Ag6InSn (Pmm2), mercury atom occupying an indium lattice site, 1/4 substitution
functional: AM05
remark: doubtful: it includes the strain energy of another functional's geometry
substitution energy E_sub: -0.1 eV

NiFe (R-3m), zinc atom occupying a nickel lattice site, 1/16 substitution
functional: MACE-MPA-0 (machine-learned potential)
substitution energy E_sub: -0.1 eV

GeSiCSn (P63mc), In substituting for Ge, 1 in 8
functional: DFT-PBEsol
substitution energy E_sub: 1.3 eV

InAlO3 (P63/mmc), phosphorus atom occupying an oxygen lattice site (4-fold site), 1/18 substitution
functional: SevenNet-l3i5 (machine-learned potential)
substitution energy E_sub: 5.5 eV